Simulation summary

Within r2SCAN+rVV10, a CuInP2S6-type monolayer of CuSbP2S6 (uniform polarization reversal at fixed lattice, at the transition state) (remark: not checked against measurements) is found to have a minimum Sb–S distance for 6-fold coordinated Sb of 2.66 Å, a largest Sb-S separation within the 6-atom coordination shell of Sb of 2.90 Å, a minimum Cu–S distance for 6-fold coordinated Cu of 2.29 Å and a largest Cu-S separation within the 6-atom coordination shell of Cu of 3.41 Å.